Computed values

compound  case  theory  remark  peak total electron-impact ionisation cross-section [Å²]  electron ionization (EI) cross-section peak energy [eV]
gaseous Si2H5  name: disilanyl radical  binary-encounter-Bethe (BEB) theory on Hartree-Fock orbitals with an ωB97M-V threshold  not checked against measurements  8.91  57
gaseous ZrCl2  name: zirconium dichloride  binary-encounter-Bethe (BEB) theory on Hartree-Fock orbitals with an ωB97M-V threshold  not checked against measurements; its ionization threshold is unsure; Hartree-Fock's electronic state may differ from DFT's  11.1  66
gaseous BCl2Br  name: bromodichloroborane  binary-encounter-Bethe (BEB) theory on Hartree-Fock orbitals with an ωB97M-V threshold  not checked against measurements  11.2  70
gaseous SbH2Me  name: dihydrido(methyl)antimony  binary-encounter-Bethe (BEB) theory on Hartree-Fock orbitals with an ωB97M-V threshold  not checked against measurements  8.57  60